Formula  Symmetry  Case  Functional  Result
ZnDyPO (10-14)  R-3m  terminated by ZnO over P  DFT (r2SCAN)  surface formation energy 0.70 J/m2
MgTa1.786Bi0.214O6  P42/mnm  random alloy  DFT (r2SCAN)  average Ta–O bond length 1.99 Å; average Bi–O bond length 2.08 Å